Simulation summary

When iron tetranitride (No. 227) is calculated with r2SCAN, the maximum on-site magnetic moment is 2.33 μ_B, the J_s is 0.14 T, the absolute DOS spin polarization at E_F is 100 % and the energy gain of the FM state over the most stable alternative spin configuration is 93 meV per magnetic atom.
We ran Boltzmann equation in PET-MAD, on a structure that the potential relaxed and DFT didn't on strontium platinum selenide (SrPt₃Se₄) (No. 83) (temperature: 300) and found that its fractional contribution of the wave-like channel to κ_ph at T = 300 K from the BTE using a machine-learning potential (MLP) is 1 %, its relative weight of the four-phonon channel in the scattering of phonons that carry heat, from MLIP-based Boltzmann transport at 300 K is 9 % and its κ-weighted median phonon MFP (MLIP, BTE, 300 K) is 33.6 nm.